Computed values

Q: What does RPBE//rev-vdW-DF2 give for the reaction Ir(EtCp)* → Ir(cyclo[C(CHCH3)CHCHCHCH])* + H* on Si-terminated IrSi(011) (axes b < a < c) (remark: the barrier may be too low, as DFT didn't follow the whole path)?
A: The energy barrier for the surface reaction from the adsorbed initial state is 1.15 eV.

Task: estimate the PBEsol on r2SCAN+rVV10 geometries result for rutile TiO2 codoped with 1 Ba_Ti and 2 Ta_Ti per 16 f.u. (most stable configuration found, cell and ions fully relaxed, P1 symmetry, ideal rutile axes (a ≤ b)) (remark: this method missed its lab check; the rutile cell is partly reconstructed; the rutile cell can't hold a distortion that may lower it).
Answer: optical dielectric constant along the a axis 6.54, ion-clamped dielectric constant along b 6.62 and optical dielectric constant along the c axis 7.57